[r2SCAN on HSE06 geometries] β-Ga2O3 (C2/m), vacancy of Ga next to a vacancy of O, charge 0, spin 1/2, on the Ga site with 4 O at a mean 1.84 Å and the O site with 3 Ga at a mean 1.91 Å, about Cs symmetry, nucleus: Ga with 4 O at 1.82 to 1.87 Å, 4.29 Å from the atom with the most spin: nuclear quadrupole coupling constant (NQCC) of gallium-69 = 15.6 MHz, spin density integrated over the atom's Voronoi cell = 0.000 electrons
[r2SCAN on HSE06 geometries] wurtzite gallium nitride (P63mc), Na atom occupying a Ga lattice site (NaGa), charge -1, spin 1/2, about Cs symmetry, nucleus: Ga with 4 N at 1.87 to 1.98 Å, 3.96 Å from the atom with the most spin, mean of 2 alike: nuclear quadrupole coupling constant (NQCC) of gallium-69 = -19.5 MHz, spin density integrated over the atom's Voronoi cell = -0.001 electrons